Crystal; Space group; System; Theory; Remark; Substitution energy [eV]
HfZr2CN2; P3m1; O substituting for N (next to 3 Hf and 3 Zr), 1 in 8; AM05; doubtful: it includes the strain energy of another functional's geometry; -1.18
monoclinic MoSi8W3; P2/m; hafnium substitutional on tungsten (HfW) (site 1 of 2), substitution level 1/6; MACE-MPA-0 (machine-learned potential); -; 0.48
trigonal CdSe2Zn; P3m1; iodine substitutional on selenium (ISe) (next to 3 Cd and 1 Zn), substitution level 1/18; PBE+D3; doubtful: it includes the strain energy of another functional's geometry; 1.18
TiSSe; P-6m2; Sb substituting for Se, 1 in 8; PBE+D3(BJ); -; 1.09
orthorhombic AlAs3BGa; C222_1; silicon substitutional on boron (SiB), substitution level 1/4; PBE; doubtful; 0.27
Au5CuSn6; C2/m; Cd substituting for Au (site 1 of 3), 1 in 15; PBEsol; -; 0.59
trigonal Ge4SiSn3; P3m1; indium substitutional on silicon (InSi), substitution level 1/4; PBE; doubtful: it includes the strain energy of another functional's geometry; -0.12
trigonal CdSSeZn; P3m1; bromine substitutional on selenium (BrSe), substitution level 1/9; PBEsol; -; 0.58
CuPt-ordered AsGa2Sb; R3m; silicon substitutional on arsenic (SiAs), substitution level 1/7; PBE; -; 0.96
face-centered cubic nickel; -; substitutional copper dopant (CuNi), substitution level 1/27; LDA; -; 0.18
LaN3O6; R3m; Ba substituting for La, 1 in 5; MACE-MPA-0 (machine-learned potential); doubtful: it relaxed to a cell whose proportions differ from the given one's by over 8%; 1.33
rhombohedral CdHgSTe; R3m; bismuth substitutional on tellurium (BiTe), substitution level 1/7; PBE; doubtful: it includes the strain energy of another functional's geometry; 1.61
hexagonal MoS4W; P-6m2; vanadium substitutional on molybdenum, substitution level 1/4; PBE+D3(BJ); -; 0.09
trigonal Al2C2Nb3Ti; P3m1; nitrogen substitutional on carbon (NC) (next to 3 Nb and 3 Ti), substitution level 1/8; PBE; -; -1.27
epsilon-FeSi-type nickel monosilicide; -; arsenic substitutional on silicon (AsSi), substitution level 1/16; PBEsol; -; 1.25
hexagonal C2NbSi; P6_3mc; antimony substitutional on niobium (SbNb), substitution level 1/8; PET-OMat-S (machine-learned potential); -; 2.74
Sc4Ir7Si6; Im-3m; Mg substituting for Sc, 1 in 8; PBEsol; -; 1.78
monoclinic S2SeZn3; Cm; chlorine substitutional on selenium (ClSe) (site 2 of 2), substitution level 1/6; LDA; doubtful: it includes the strain energy of another functional's geometry; 1.12
trigonal CGeSi2; P3m1; phosphorus substitutional on germanium (PGe), substitution level 1/9; PBEsol; -; -0.80
hexagonal NbS4Sb; P-6m2; tungsten substitutional on niobium (WNb), substitution level 1/4; LDA; doubtful: it includes the strain energy of another functional's geometry; 0.95
tetragonal Al7CuRu8; I4/mmm; zinc substitutional on aluminum (ZnAl) (site 2 of 3), substitution level 1/14; PET-OMat-S (machine-learned potential); -; 1.62
dolomite-type SrB2SnO6; R-3; In substituting for Sn, 1 in 4; PET-OMat-S (machine-learned potential); -; 1.49
hexagonal MoNbSe4; P-6m2; iron substitutional on molybdenum (FeMo), substitution level 1/4; PET-OMat-S (machine-learned potential); doubtful: it includes the strain energy of another functional's geometry; 2.06
rhombohedral zinc sulfide; R3m; chlorine substitutional on sulfur (ClS) (site 1 of 3), substitution level 1/12; MACE-MPA-0+D3(BJ) (machine-learned potential); -; 0.22
orthorhombic Si4TiZr; F222; scandium substitutional on zirconium (ScZr), substitution level 1/6; PET-OMat-S (machine-learned potential); -; 0.41
Li2InAlSe4; I-4; Hg substituting for Al, 1 in 4; PET-OMat-S+D3(BJ) (machine-learned potential); -; 2.72
trigonal Mo2SeTe3; P3m1; antimony substitutional on tellurium (SbTe) (site 6 of 6), substitution level 1/18; r²SCAN; doubtful: it includes the strain energy of another functional's geometry; 1.22
monoclinic Al3Cu2Ir; C2/m; cadmium substitutional on aluminum (CdAl) (14-fold site), substitution level 1/12; PBEsol; -; 0.87
hexagonal tantalum nitride; P6_3/mmc; manganese substitutional on tantalum (MnTa) (site 1 of 2), substitution level 1/16; PBE; -; 2.01
rhombohedral C4Si; R3m; boron substitutional on carbon (BC) (site 8 of 8), substitution level 1/32; MACE-MPA-0 (machine-learned potential); -; 0.95
YPd3N2I2; Cc; Br substituting for I (3-fold site), 1 in 8; PBE; -; -0.30
trigonal MoN4Nb2Ti; P-3m1; manganese substitutional on titanium (MnTi), substitution level 1/4; PET-OMat-S (machine-learned potential); -; 2.35